With r²SCAN, we obtain for AgCrHfS4 in P2/m, No. 10 a hole mass (at 31° from [10−1]) of 0.40 m_e, a hole mass (along b) of 1.2 m_e and a hole mass (at 8° from [101]) of 1.3 m_e. Calculations on Ge2SiF8 in C2/m with r2SCAN+rVV10 yield a volume of 13.4 Å³ per atom. Calculations on MgIr2 in P6_3/mmc, No. 194 with r²SCAN yield a colour CIELAB (L*) of 84, a colour CIELAB (a*) of -3, a colour CIELAB (b*) of 0.00 and a colour CIELAB (C*) of 3. With r2SCAN+rVV10, we obtain for KHCO3 in P2_1/c, No. 14 an elastic constant (C11) of 39.2 GPa, an elastic constant (C12) of 19.5 GPa, an elastic constant (C13) of 34.4 GPa, an elastic constant (C22) of 57.3 GPa, an elastic constant (C23) of 24.1 GPa and an elastic constant (C33) of 55.6 GPa. Calculations on PbTcO4 in P21/c with r²SCAN yield a mean Bader basin volume (Pb) of 20.9 Å³, a mean Bader basin volume (Tc) of 11.2 Å³ and a mean Bader basin volume (O) of 14.7 Å³. Calculations on Rb2AmTe3O12 in R-3m, No. 166 with r2SCAN shifted to the HSE06 gap yield a refractive index at 589 nm (across c) of 1.84 and a refractive index at 589 nm (along c) of 1.94. With r2SCAN+rVV10, we obtain for C12H20N2O in P2_1, No. 4 a volume of 8.0 Å³ per atom. With r²SCAN, we obtain for LaYScMg in F-43m, No. 216 a site moments (La) of 0.03 μB, a site moments (Y) of 0.05 μB and a site moments (Sc) of 0.08 μB.